{"compound": "cubic aluminum phosphide", "space_group": "Pa-3", "method": "MACE-MPA-0 (machine-learned potential)", "B_0 [GPa]": 83, "lab value": "AlP (F-43m): bulk modulus 95 GPa"}
{"compound": "rhombohedral In2Ga2Sb3P", "space_group": "R3m", "system": "+4.5% uniaxial strain along [11-20], other dimensions held", "method": "PBE", "remark": "doubtful", "strain energy per atom [meV/atom]": 12.56}
{"compound": "tetragonal NbWAl6", "space_group": "P4/mmm", "system": "at 4 GPa", "method": "r2SCAN", "lattice parameter a [Å]": 3.787, "lattice constant c [Å]": 8.323, "mass per unit volume [g/cm³]": 6.102, "nearest-neighbor distance averaged over all atoms [Å]": 2.678, "minimum distance from Al to its nearest neighbors [Å]": 2.678, "maximum first-shell Al–neighbour separation r_max [Å]": 2.838}
{"compound": "hexagonal ScTiInC", "space_group": "P-6m2", "method": "LAK", "electronic density of states near the Fermi level (within about 0.2 eV) [states/eV per atom]": 0.517}